Simulation summary

Crystal	Symmetry	Case	Theory	Remark	Result
clean (0001) facet of Ru	-	inhibitor layer of butyl(dimethylamino)dimethylsilane (bound by SiMe2(nBu)(NMe2) → SiC8H20N* + ½ H2), 1.57 nm² cell	r2SCAN+rVV10	this method missed its lab check on layers' densities and losses	coverage at saturation, defined by site exhaustion or by further molecules gaining over 1.4 eV less than the first 1.9 molecules per nm²
a-GaZnO (Ga:Zn = 1:5)	-	Zn atom (bonded to 4 O; 2.47 Å from the defect) at interstitial H (charge +1; as a hydroxyl; nearest metals Zn at 2.3 Å, Zn at 2.4 Å, Zn at 2.5 Å, Zn at 2.7 Å and Zn at 3.0 Å)	HSE06 on r2SCAN geometries	such values missed their lab check; a learned potential made the glass	zinc-67 quadrupolar coupling C_Q 24.7 MHz
slab model of the orthorhombic Pbcn HfO₂ (101) surface (free-standing, 3 cation layers)	-	indexed on a 4.9 × 5.7 × 5.2 Å cell, bare	HSE06 on r2SCAN+rVV10 geometries	not checked against measurements; the film left that phase as it relaxed, and what it became depends on the search; the k-mesh can miss a band edge	ionization energy averaged over both surfaces 7.79 eV; Eea averaged over the two sides 2.25 eV; calculated Eg (counting any surface states) 5.54 eV
beta-gallium oxide	C2/m	Oᵢ-Oᵢ pair, in its lowest form at each charge	DD-r2SCAN	not checked against measurements	transition level (0/2-) above Ev 3.57 eV; pressure coefficient of the (0/-2) transition level relative to the valence band maximum -8 meV/GPa; linear pressure coefficient of E_CBM − ε(0/-2) 53 meV/GPa
the reaction CH3NC(CH2)NCH3* → CH3NCNCH3* + CH2* on Si-terminated CoSi2(111)	-	-	r2SCAN+rVV10//rev-vdW-DF2	the same calculation in rev-vdW-DF2 missed its lab check; no saddle, as the path falls straight to the products	energy barrier of the proposed pathway from the adsorbed reactant 1.15 eV
In-Ga-Zn oxide (amorphous, 3:1:2 metal atomic ratio)	-	Zn atom (bonded to 4 O at 1.95 to 2.08 Å), defect-free, quenched sample 7	r2SCAN	such values missed their lab check; a learned potential made the glass; the sign means little, as η is near 1	zinc-67 quadrupolar coupling C_Q 12.0 MHz; EFG tensor asymmetry 0.98
F-terminated α-Al₂O₃(0001) (15.3 F/nm²)	-	ligand transfer F* + SiCl4 → Cl* + SiFCl3, which hands Cl to a top Al atom (originally bonded to 3 O and 3 F), 1.37 nm² cell	rev-vdW-DF2//r2SCAN+rVV10	not checked against measurements; a surface atom is also pulled from its site; the product has a lower form	ΔE_rxn (separated reactants → separated products) 2.02 eV; energy to desorb the gaseous product 0.35 eV
polar Pca2₁ phase of HfO₂ with 6.25 cat.% Si	-	(111) film at -2% biaxial strain, one quasi-random Hf30Si2O64 cell	r2SCAN	not checked against measurements	a-axis lattice constant 5.270 Å; lattice constant b 4.958 Å; c 5.004 Å
zinc-blende GeSi	-	point defect Pᵢ	HSE06	a lower state may be missing; this method missed its lab check	maximum stable charge state, q_max 1 e; minimum stable charge state -1 e
amorphous InGaZnO4	-	In atom (with a share of the trapped electrons; neighbours O at 2.24, 2.32, 2.33 and 2.45 Å; nearest metal Ga at 3.06 Å; 3.96 Å from the defect) at an O vacancy holding one H (charge -1; as H on metal; the missing O was bonded to 2 In and 1 Ga; nearest metals Ga at 2.1 Å, Ga at 2.3 Å, In at 2.6 Å, In at 2.8 Å and In at 3.5 Å)	LAK ΔSCF on r2SCAN geometries	not checked against measurements; a learned potential made the glass; it may ionize in a larger cell; metals trap two of the electrons, and in HSE06 such forms are almost never as stable as charge +1; without the cell's charged background, about 0.2 eV higher per unit of positive charge	In 3d core-level binding energy shift relative to the In average in the defect-free film -0.95 eV
single Ag atom on freestanding monolayer 1H-MoS₂ with a top-and-bottom S pair both substituted by O	-	where it lands	r2SCAN+rVV10	this method missed its lab check	perpendicular distance from the mid-plane of the sheet 3.31 Å
splitting of the germanium model compound GeH₂(GeH₃)-GeH₃ at the Ge-Ge bond by the HF₂⁻ anion in water	-	3 further explicit waters, etchant at 1 mol/L, direct path with no adduct	DLPNO-CCSD(T)/CBS//B3LYP-D4 plus ωB97M-V/SMD solvation	this method missed its lab check; the change with temperature is unreliable; a lower path may exist; ωB97M-V's barriers for Ge and SiGe are far above those from measured etch rates	log10 of the reaction rate per bond in 1/s from the Eyring equation at 80 °C with 1 M etchant -11.6
2×1-reconstructed clean Ge(001) surface at +1.5% biaxial in-plane strain	-	reaction AsH3(g) → AsH2* + H* (dissociative adsorption) at the two atoms of one dimer (bare Ge and bare Ge), 2.64 nm² cell	r2SCAN+rVV10	not checked against measurements	E_ads of the unreacted molecule (negative = bound) -0.81 eV; ΔE_rxn from the separated reactants to the product -1.77 eV
vacancy-compensated Mg-doped ZrO₂ (monoclinic, P21/c) with 9.38% Mg on cation sites and 4.69% vacancies on O sites	-	stress-free, one quasi-random Zr29Mg3O61 cell	r2SCAN+rVV10	-	mean BEC of Mg 2.26 e; mean BEC of Zr 5.17 e; mean BEC of O -2.57 e
perovskite SrTiO3 with 1 Zn for Sr in 8 formula units	-	stress-free, space group Amm2, pseudocubic axes a ≤ b ≤ c	LDA	the same calculation in r2SCAN+rVV10 missed its lab check; the cell is polar, so this may be a frozen ferroelectric's response; omits the quantum motion that keeps real SrTiO3 non-polar	soft-mode wavenumber along a 87 cm^-1; ω_soft (E ∥ b) 157 cm^-1; frequency of the soft mode polarized along c 157 cm^-1; soft-mode share of the a-axis lattice permittivity 0.25; Δε_soft/ε_ion along b 0.11; fractional soft-mode contribution to ε_ion along c 0.11
the gas-phase dissociative ionization e⁻ + Sc(NH2)2 → Sc(NH2)⁺ + NH2 + 2 e⁻	-	-	r2SCAN-D4//ωB97X-D3(BJ)	not checked against measurements	thermochemical threshold Eth(0 K) 9.78 eV
polar o-Hf₀.₅Zr₀.₅O₂ with 3.12% of the cations replaced by Ba and 1.56% of the O sites left vacant as compensation	-	stress-free, one quasi-random Zr16Hf15BaO63 cell	r2SCAN+rVV10	-	mean net Bader charge of Ba 1.53 e; mean net Bader charge of Hf 2.73 e; mean net Bader charge of Zr 2.68 e; mean net Bader charge of O -1.35 e
clean (110) facet of Mo	-	Mo(CO)6 adsorbed on a full inhibitor layer of butanoic acid (bound by nPrCOOH → C4H7O* + O* + ½ H2; 3.9 per nm²), less one molecule per cell,, 1.54 nm² cell	transition-state theory on optB88-vdW//r2SCAN+rVV10	not checked against measurements; it binds more strongly between the inhibitors; rates may be too high at low temperature; with estimated vibrations	activation energy for molecular desorption from the Arrhenius equation at 250 °C 0.83 eV; log10 of the molecular desorption rate constant in s⁻¹ at 150 °C 10.6; log10 of the molecular desorption rate constant in s⁻¹ at 250 °C 12.5
initially bare MgO(100), after adsorbing 11.4 HCl per nm²	-	1.41 nm² cell	r2SCAN+rVV10	a rebuilt layer, which a real surface needn't reach	average net charge from Bader analysis per added Cl atom coordinated by 2 Mg and located over 0.6 Å lower than at least one of them -0.85 e; d_avg(Cl–Mg) for introduced Cl bound to 2 Mg (the highest of them more than 0.6 Å above that Cl) 2.455 Å
gas-phase reaction Si(CH2SiMe3)(OMe)3 → Si(OMe)3 + CH2SiMe3	-	-	a collision-limit estimate on PBE0-D3(BJ)	not checked against measurements	upper-bound log10 k(p→∞) at 200 °C, with k in s⁻¹ -23.0; upper-bound log10 k(p→∞) at 300 °C, with k in s⁻¹ -15.4; upper-bound log10 k(p→∞) at 400 °C, with k in s⁻¹ -10.0
MoO₂Cl₂ adsorption complex on clean Cu(111)	-	coverage 1.14 per nm², intact	r2SCAN+rVV10	partly dissociated, with a bond stretched by over 18%; at best metastable, as a reacted form is lower in r2SCAN+rVV10	adsorbate net charge from Bader analysis -0.84 e; adsorbate-induced work-function shift, Δφ 0.36 eV
diamond cubic Si	Fd-3m	Ti on Si's site, neutral, 1e20 defects/cm³	PBEsol (partly with r2SCAN force constants) + T-matrix and Boltzmann transport	the same calculation in r2SCAN missed its lab check; from a small supercell, whose images affect the defect strongly	mode-averaged phonon-defect scattering rate at 1 THz with only the interatomic force constants (IFCs) perturbed 0.71 ns⁻¹; mode-averaged phonon-defect scattering rate at 1.5 THz with only the interatomic force constants (IFCs) perturbed 4.6 ns⁻¹; mode-averaged phonon-defect scattering rate at 2 THz with only the interatomic force constants (IFCs) perturbed 28 ns⁻¹; mode-averaged phonon-defect scattering rate at 3 THz with only the interatomic force constants (IFCs) perturbed 280 ns⁻¹; mode-averaged phonon-defect scattering rate at 4 THz with only the interatomic force constants (IFCs) perturbed 160 ns⁻¹; mode-averaged phonon-defect scattering rate at 6 THz with only the interatomic force constants (IFCs) perturbed 110 ns⁻¹
TiN (titanium nitride)	Fm3̄m	anion-centered coherent twin boundary (CTB) on (111)	RPBE on r2SCAN geometries	not checked against measurements	planar fault energy 597 mJ/m²
BaTiO₃ (barium titanate)	P4mm	tetragonal perovskite structure, in tension along [110], other stresses relaxed	r2SCAN	not checked against measurements; in r2SCAN the structure is unstable, or nearly so, even before it's strained; another distortion may set in much earlier; earlier instabilities weren't tested	engineering strain at the peak of the tensile stress–strain curve 42.5 %
2D GeSe (monolayer, SnS prototype)	-	at -2% biaxial strain, relaxed from a polar start	PBEsol	not checked against measurements	lattice constant along the armchair direction 3.989 Å; lattice constant along the zigzag direction 3.864 Å; geometric thickness (between the outermost planes of atomic centers) 2.69 Å; cation off-centering along the armchair direction 0.176 Å; in-plane polarization P_2D 241 pC/m; Z_eff per metal atom over its polar displacement 6.6 e
amorphous In-Ga-Zn oxide (In:Ga:Zn = 1:3:6)	-	Zn atom (with a share of the trapped electrons; neighbours O at 2.00, 2.11 and 2.21 Å; nearest metal Zn at 2.50 Å; 1.53 Å from the defect) at an O vacancy (charge 0; the missing O was bonded to 1 Ga and 3 Zn; nearest metals Zn at 1.5 Å, Zn at 1.6 Å, Zn at 1.9 Å, Ga at 2.6 Å and Zn at 3.1 Å)	LAK on r2SCAN geometries	such values missed their lab check; a learned potential made the glass; includes a lasting rearrangement of the glass	zinc-67 quadrupolar coupling C_Q 23.3 MHz; EFG tensor asymmetry 0.85
gaseous hydrogen selenide (H2Se)	-	Se atom (bonded to 2 H), isolated molecule	r2SCAN ΔSCF on r2SCAN+rVV10 geometries	its lab check passed, but lacked some of these elements; its calibration, in a metal, may not carry over	Se 3d5/2 binding energy (referenced to the vacuum level, calibrated to one measured line) 62.47 eV
CH₃CH* → CH₃* + CH* on the Si-terminated C49-TiSi₂(021) surface (a < c < b)	-	-	harmonic transition-state theory on RPBE//rev-vdW-DF2	-	log₁₀ of the forward rate constant kf (s⁻¹) at 200 °C -4.9; log₁₀ of the forward rate constant kf (s⁻¹) at 300 °C -1.7; log₁₀ of the forward rate constant kf (s⁻¹) at 400 °C 0.6; lg(k_rev/s⁻¹) at 300 °C, site-normalised, unit coverages -8.6
HfF₄(100) surface	-	reaction Hf(hfac)4* → Hf vacancy + Hf(hfac)4(g) at a top Hf atom (originally bonded to 6 F), 1.52 nm² cell	r2SCAN+rVV10	not checked against measurements; a state may be metastable; crowded by its periodic images	desorption energy (E_des) of the etch product 1.72 eV
the gas-phase dissociative electron attachment e⁻ + NbS → Nb + S⁻	-	-	CCSD(T)//ωB97X-D3(BJ)	not checked against measurements; some of this molecule's thresholds have a large triples correction	thermochemical threshold Eth(0 K) 3.46 eV
RuAl (ruthenium aluminide)	Pm3̄m	[11̄0] step on the (110) surface, unreconstructed, one layer high, from the vicinal (4 4 -1) surface with terraces 11.9 Å wide, lowest-energy edge termination in PBEsol at midway chemical potentials, whose least coordinated atom is Al with 7 neighbours, with 0.5 more Al atoms per period than the crystal and its terraces would have, mean over the Al atoms with 10 neighbours within 3.09 Å	PBEsol	-	atomic shift from the bulk-truncated position perpendicular to the vicinal plane (positive toward the vacuum) -0.02 Å; mean bond strain with respect to the bulk crystal -0.4 %
ferroelectric o-phase (Pca21) Hf₀.₅Zr₀.₅O₂ (001) layer between two grounded W (110) contacts	-	8 cation planes thick, ordered alloy, bcc W strained to fit the film, abrupt single-domain model, polarization counted from cubic fluorite, with Ta in place of all the outermost cations and 1/2 O added for each outermost cation at its top interface, polarized away from the top interface	LDA on r2SCAN+rVV10 geometries	not checked against measurements	change in conduction band offset at the top electrode relative to the stoichiometric interface 0.33 eV